DFT results

Formula; Space group; Case; Functional; Remark; Theoretical band gap [eV]; measured
rock-salt strontium polonide; -; -; B3PW91; -; 2.69; -
B4P2AsSb; No. 160; at 3 GPa; optB88-vdW; -; 0.36; -
ZrAs2O6F2; No. 164; at 4 GPa; evGW@r2SCAN; -; 7.45; -
B4NAs2Sb; No. 121; at 0.5 GPa; mBJ; -; 1.71; -
InHCl; No. 139; at 6 GPa; HSE06 hybrid DFT; -; 2.69; -
Al2In5P4As3; No. 160; +2.4% biaxial strain in the (0001) plane; HISS; -; 1.65; -
BiSr2I; No. 166; on the lattice of Ca2BiI; HSE06 hybrid DFT; -; 1.11; -
ordered AgInZrTe2.5Se0.5; No. 6; -; MGGAC; doubtful: the gap is so narrow that the bands may be crossed or inverted; 0.08; -
ordered CuGa0.5Al0.5Se2; No. 82; -; WC; -; 0.53; CuGa0.5Al0.5Se2 (alloy): band gap 2.21 eV (single crystal, 10 K, from A exciton series, wavelength-modulated reflectivity)
InSiTe3; No. 162; +0.8% biaxial strain in the (0001) plane; HSE03; -; 0.88; -
TaBiSr2O6; No. 225; -; GW (G₀W₀@r2SCAN); -; 3.42; -
ordered ZnGe0.5Si0.5N2; No. 121; -; DD-RSH-CAM; -; 3.72; -